Computed values

formula	system	theory	remark	average initial-state O 1s core-level binding energy shift relative to the same atoms in the defect-free structure [eV]
amorphous InGaZnO4 cooled from the melt at 270 K/ps	17 O atoms (those within 4 Å of the defect) at an O vacancy holding two H (charge 0; as two H on metals; the missing O was bonded to 1 In, 1 Ga and 2 Zn; nearest metals Ga at 1.9 Å, Zn at 2.1 Å, Zn at 3.1 Å, In at 3.3 Å and In at 3.4 Å)	r2SCAN meta-GGA	not checked against measurements; a learned potential made the glass; includes a lasting rearrangement of the glass	-0.05